Computed values

compound & case & theory & remark & result \\
\hline
a-InZnO (In:Zn = 1:5) & In atom (bonded to 5 O; 3.96 Å from the defect) at interstitial H (charge +1; as a hydroxyl; nearest metals Zn at 2.4 Å, Zn at 2.5 Å, Zn at 2.5 Å, Zn at 2.6 Å and Zn at 2.7 Å) & HSE06 on r2SCAN geometries & such values missed their lab check, which had only other elements; a learned potential made the glass; includes a lasting rearrangement of the glass & C_Q (e²qQ/h) of ¹¹⁵In -256 MHz \\
[Hf(OH)6]²⁻(aq) + H3PO4(aq) ⇌ [Hf(HPO4)(OH)4(H2O)]²⁻(aq) + H2O & ligand, in any protonation state: phosphate & ωB97M-V/SMD//B3LYP-D4 with no outer waters & not checked against measurements, and ωB97M-V/SMD's mean absolute error on binding constants is 8.1 log units & log Keq at 25 °C 21.7; standard free energy of reaction (ΔG°_r, 25 °C) -124.1 kJ mol⁻¹ \\